{"formula": "SrCaAuSb", "sg": "I-4m2", "xc": "RPA@r2SCAN", "excess enthalpy over a mechanical mixture of Fm-3m Sr2AuSb and Fm-3m Ca2AuSb [meV atom⁻¹]": 9.619}